{"formula": "CsRb2PF6", "sg": "R3", "xc": "DFT (PBEsol)", "remark": "without LO-TO splitting", "highest optical phonon frequency at Γ [cm-1]": 630}
{"formula": "Ga₂AlAsO₇", "sg": "Cm, No. 8", "xc": "optB88-vdW", "directionally averaged hole effective mass (harmonic mean) [m₀]": 4.015}